r2SCAN gives wurtzite AlN with Sc on 37.5% of the cation sites (stress-free, one quasi-random Al30Sc18N48 cell, uniform polarization reversal through the layered hexagonal structure) (remark: not checked against measurements) a total energy change on polarization reversal with the dopant configuration frozen of -0.6 meV per formula unit.